According to r²SCAN, Ba2Ag3In2 (#63) has a resistivity–mean free path product along the worst axis of 28.5 ×10⁻¹⁶ Ω m².
At the r2SCAN+rVV10 shifted to the HSE06 gap level, Pb3O2(OH)Cl (Pmc21) shows a long-wavelength index of refraction of 2.22, an optical permittivity ε_opt of 4.93, a RI at 589 nm of 2.32, a zero-frequency electronic birefringence Δn(0) of 0.027, an optical birefringence at 589 nm of 0.043 and an Abbe coefficient of 16.
At the r2SCAN+U level, Eu2FeSbO6 (#12) shows a Bader volume averaged over Eu sites of 16.4 Å³, a Bader volume averaged over Fe sites of 8.9 Å³, a Bader volume averaged over Sb sites of 8.6 Å³ and a Bader volume averaged over O sites of 12.7 Å³.
At the r²SCAN level, Zr2Co (C2/m) shows a lightness in the CIE L*a*b* color space of 80, an a* of 1, a colour coordinate b* of 2 and a C* value in CIELAB color space of 2.
At the r2SCAN+rVV10 level, RbAgBaI4 (#11) shows a Rb 4p electron count per atom (filled states) of 6.0, an occupied Rb 4p band centre relative to the VBM of -10.50 eV, an Ag 4d electron count per atom (filled states) of 9.9, an occupied Ag 4d band centre relative to the VBM of -2.90 eV, a Ba 5p electron count per atom (filled states) of 6.0 and an occupied Ba 5p band centre relative to the VBM of -12.81 eV.
At the r2SCAN+rVV10 shifted to the HSE06 gap level, SrPrCuSe3 (Pnma) shows a refractive index na at 589 nm of 2.88, a refractive index nb at 589 nm of 2.88 and a refractive index at 589 nm for light polarized along c of 2.84.
At the HSE level, Ba4Tb2Cd3S10 (#36) (remark: 4f levels left out) shows a calculated direct band gap of 2.80 eV.
According to r²SCAN, TaV4Mn5 (#123) has a resistivity–mean free path product along the worst axis of 83.4 ×10⁻¹⁶ Ω m².
At the r²SCAN level, Hf2Zn3In3 (#47) shows a Bader volume averaged over Hf sites of 16.2 Å³, a Bader volume averaged over Zn sites of 17.3 Å³ and a Bader volume averaged over In sites of 21.8 Å³.
According to HSE, FrTmO2 (P63/mmc) (remark: 4f levels left out) has a calculated band gap of 3.9 eV.
At the r²SCAN level, CrNiSi (#189) shows a plasma energy of 1.80 eV, a vF,rms of 2.03 ×10⁵ m/s, a ρ·λ of 34.9 ×10⁻¹⁶ Ω m², a lowest Drude plasma frequency of 1.11 eV, a max. plasma freq. of 2.70 eV and a resistivity–mean free path product along the best axis of 18.4 ×10⁻¹⁶ Ω m².
At the r²SCAN level, Ta12W (#166) shows a N(EF) of 0.57 per eV per atom.
According to r²SCAN, Cu3Zn4Ga (Pmma) has a Re εr at 633 nm wavelength of -13 and an imaginary dielectric function ε2(633 nm) of 30.
At the r²SCAN level, CaPdCuAs2 (I-4m2) shows an ε2^inter(0.5 eV) of 11, an ε2^inter(0.75 eV) of 11, an ε2^inter(1 eV) of 13, an ε2^inter(1.25 eV) of 18, an ε2^inter(1.5 eV) of 28 and an ε2^inter(2 eV) of 13.
At the r2SCAN shifted to the HSE06 gap level, Ba2Sr(PO4)2 (#166) shows a threshold energy for direct absorption of 1 per micrometer of 7.56 eV, a calculated blueshift of the absorption onset from the bandgap of 0.39 eV, a threshold energy for direct absorption of 10 per micrometer of 7.72 eV, an optical absorption coefficient for vertical transitions at a wavelength of 589 nm of 0.00 per μm and a theoretical maximum power conversion efficiency of a 0.5 μm thick solar cell from direct absorption of 0.0 %.
At the r²SCAN level, CaYPd5Ge2 (#123) shows an EFG Vzz (Ge) of 4.75 ×10²¹ V/m², a germanium electric field gradient (EFG) asymmetry parameter of 0.00, a modulus of the germanium nuclear quadrupole coupling e²Qq/h of 22.5 MHz and a Ge NQR frequency ν_NQR (highest line) of 3.75 MHz.